Computed values

Al2CuNi3 (P3m1); MACE-MPA-0 (machine-learned potential); cell volume per atom: 12.2 Å3/atom
La2NAs (P4/nmm); optPBE-vdW; cell volume per atom: 25.3 Å3/atom
Ga4Mn4WCr3Mo4 (P-43m); PBEsol; cell volume per atom: 13.1 Å3/atom
HfTe (I41md); PBEsol; cell volume per atom: 22.8 Å3/atom